Calculated properties

Task: estimate the HSE06 result for F on O's site next to Ti on Zr's site in monoclinic ZrO2 (P21/c) (charge -1, spin 1, on the O site with 3 Zr at a mean 2.09 Å, about C1 symmetry, nucleus: Zr with 7 O at 2.09 to 2.27 Å, 3.28 Å from the atom with the most spin) (remark: hardly checked against measurements for such a metal; the isotropic part is numerically unsure by about 3 MHz; the isotropic part lacks core polarization).
Answer: isotropic ⁹¹Zr hyperfine coupling a 1.55 MHz

Q: What does DD-PBE0 on HSE06 geometries give for a La_Hf-N_O pair in ordered Hf0.5Zr0.5O2 (Pc, monoclinic) (polar orthorhombic phase, Hf and Zr in alternate (001) planes, charge +1, spin 1/2, on the O site with 2 Hf and 2 Zr at a mean 2.19 Å, about C1 symmetry, nucleus: Zr with 7 O at 2.00 to 2.38 Å and 1 N at 2.15 Å, 2.15 Å from the atom with the most spin) (remark: this charge is never the stable one; the isotropic part is numerically unsure by about 3 MHz; the isotropic part lacks core polarization)?
A: The isotropic ⁹¹Zr hyperfine coupling a is 9.25 MHz.